Simulation summary

a-In–Ga–Zn–O with cation ratio In:Ga:Zn = 3:1:1, Zn atom (bonded to 4 O; 3.99 Å from the defect) at an O vacancy (charge +2; the missing O was bonded to 1 In and 2 Ga; nearest metals Ga at 2.1 Å, Ga at 2.2 Å, In at 2.8 Å, In at 3.4 Å and In at 3.5 Å) / LAK on r2SCAN geometries (remark: such values missed their lab check; a learned potential made the glass) / QCC C_Q for Zn-67 -11.2 MHz